{"formula": "PTO", "sg": "P2_1/m, monoclinic", "case": "+3% biaxial strain parallel to (100), zero out-of-plane strain", "xc": "r2SCAN-L", "strain-induced change in total energy [meV per atom]": 9.163, "average in-plane stress (tensile positive) [GPa]": 3.548}
{"formula": "AgCuHgSnS4", "sg": "I-4, tetragonal", "case": "+1.5% biaxial strain parallel to (100), zero out-of-plane strain", "xc": "r²SCAN", "strain-induced change in total energy [meV per atom]": 4.138, "average in-plane stress (tensile positive) [GPa]": 1.866}
{"formula": "stannite Cu2HgGeS4", "sg": "I-42m", "case": "+0.5% biaxial strain in the (110) plane", "xc": "GGA-PBEsol", "strain-induced change in total energy [meV per atom]": 0.415, "average in-plane stress (tensile positive) [GPa]": 0.680}
{"formula": "Si3CGe2", "sg": "I-4m2, tetragonal", "case": "under uniaxial strain of -3.6% in the [110] direction, other dimensions fixed", "xc": "HSE06", "strain-induced change in total energy [meV per atom]": 13.39, "uniaxial normal stress (compression negative) [GPa]": -7.061}
{"formula": "Ruddlesden-Popper strontium orthotitanate", "case": "+3.6% shear, axes [110] and [001]", "xc": "rigid-ion Morse (force field)", "strain-induced change in total energy [meV per atom]": 2.731, "shearing stress [GPa]": 1.768}
{"formula": "AuPt2Zn", "sg": "I-4m2, tetragonal", "case": "biaxially strained by -3% in the (001) plane", "xc": "MACE-MPA-0 (machine-learned potential)", "strain-induced change in total energy [meV per atom]": 13.45, "average in-plane stress (tensile positive) [GPa]": -4.984}
{"formula": "magnesium selenide", "sg": "R3m, rhombohedral", "case": "uniaxial strain ∥ [1-100]: +1.6%", "xc": "r²SCAN", "strain-induced change in total energy [meV per atom]": 1.026, "uniaxial normal stress (compression negative) [GPa]": 0.807}
{"formula": "RbCl2F", "sg": "P4/mmm, tetragonal", "case": "under uniaxial strain of +1% in the [100] direction, other dimensions fixed", "xc": "BEEF-vdW", "strain-induced change in total energy [meV per atom]": 0.121, "uniaxial normal stress (compression negative) [GPa]": 0.276}